DFT results

[MVS] K2NbCl6 (potassium hexachloroniobate(IV)) (P-3m1), Nb_i[0], simulation box of 27 atoms: D(E) averaged from about 0.4 eV below to about 0.4 eV above EF = 0.570 states/eV per atom
[HSE] Mg4YPt2 (P42/mnm), Ag substituting for Mg, 1 in 32: substitutional energy = 0.31 eV
[r²SCAN] Zr3Co4Ge4 (C2/m), Zn_Co, 1 in every 12 substituted: D(E) averaged from about 0.4 eV below to about 0.4 eV above EF = 0.604 states/eV per atom
[PBEsol+DMFT] TiNbSe (P4/nmm), 2D form, 1 ML: largest long-lived d-shell local moment in the paramagnetic state = 0.083 Bohr magnetons, maximum short-time (τ = 0) d-shell moment = 1.737 Bohr magnetons, quasiparticle mass enhancement = 1.145
[vdW-DF-C09] BiGaO3 (P21/c), (001) surface, 11.3 Å film: calculated Eg (direct) = 3.107 eV
[HSE] Na2Fe2OSe2 (I4/mmm), (100) surface plane, 8.0 Å slab: IP = 3.92 eV
[r2SCAN+rVV10+SOC] TlAt (thallium astatide) (Fm-3m), (001) surface plane, 10.5 Å slab: calculated Eg = 1.33 eV
[HSE] ZrPdAs (P31m), Al substituting for As (next to 3 Pd and 6 Zr), 1 in 9 (remark: doubtful: the average over energy may be far from the value at the Fermi level itself, and can even change the other way): D(E) averaged from about 0.4 eV below to about 0.4 eV above EF = 0.490 states/eV per atom
[BEEF-vdW] Ni3CuAl4 (Pmmm), V_Al[0] (next to 4 Cu and 4 Ni), 32-site supercell, all Δμ = 0 relative to the elemental phases (remark: doubtful: it includes the strain energy of another functional's geometry): ΔEf = 1.40 eV
[HSE] TiRhPtCu (P-1): calculated Eg = 0.00 eV
[PET-OMat-S (machine-learned potential)] Pt2Ag3 (P2/m), neutral C interstitial, 40-atom cell, Ag-rich: ΔEf = 1.43 eV
[HISS] L12 VCo3, Zr_V, 1 in every 8 substituted: D(E) averaged from about 0.4 eV below to about 0.4 eV above EF = 0.260 states/eV per atom
[GGA-PBEsol] Ir2Co5 (R-3m): polycrystalline shear wave velocity = 3.208 km/s, elastic Debye temperature θD = 467.1 K
[GGA-PBEsol] Pd2Zn3 (R-3m), In_Zn (next to 6 Pd and 8 Zn), 1 in every 21 substituted: substitutional energy = 0.26 eV
[GGA-PBEsol] Mg2MnCoNi4N2 (I4/mmm) (remark: not the ground state): D(E) averaged from about 0.4 eV below to about 0.4 eV above EF = 0.719 states/eV per atom, spin polarisation of the electronic states near the Fermi level = -10.11 %, modulus of rigidity (Hill average) = 79.47 GPa, formation energy referenced to the P4/mmm phases of MgCoNi2N and MgMnNi2N = 3.726 meV per atom, polycrystalline shear wave velocity = 3.490 km/s, elastic Debye temperature θD = 524.9 K
[sX-LDA] Ca2ZnNSb (P4/mmm): D(E) averaged from about 0.4 eV below to about 0.4 eV above EF = 0.087 states/eV per atom
[PET-OMat-S (machine-learned potential)] 3C-silicon carbide (F-43m), Pt_Si, 1 in every 16 substituted: substitutional energy = 4.71 eV
[r²SCAN] Pt4Ni3Sn (I4/mmm): D(E) averaged from about 0.2 eV below to about 0.2 eV above EF = 0.843 states/eV per atom, spin polarisation of the electronic states near the Fermi level = -57.81 %, maximum local spin moment = 0.959 Bohr magnetons
[r²SCAN] ZrS2 (zirconium disulfide), vanadium atom occupying a Zr lattice site in a sheet, x_V = 6.25%: M_tot per cell = 1 Bohr magnetons, maximum local spin moment = 1.124 Bohr magnetons
[PBEsol+DMFT] Ti5Sn3O (P63/mcm): largest long-lived d-shell local moment in the paramagnetic state = 0.219 Bohr magnetons, maximum short-time (τ = 0) d-shell moment = 1.689 Bohr magnetons
[HSE12] LiSnBr3 (Cmc21), 2D form, 1 ML: IP = 7.13 eV
[PET-OMat-S (machine-learned potential)] ScNiCu (I4mm), (110) surface plane, 11.3 Å slab: E_surf = 1.22 J m-2
[SG4] BaIr2PdGa4 (R-3m), neutral Ga vacancy (13-fold site), 32-atom cell, from the pure elements (remark: doubtful: it includes the strain energy of another functional's geometry): ΔEf = 2.43 eV
[HSE] Ba4AsP (P4/mmm), (101) surface plane, 13.2 Å slab: D(E) averaged from about 0.2 eV below to about 0.2 eV above EF = 0.595 states/eV per atom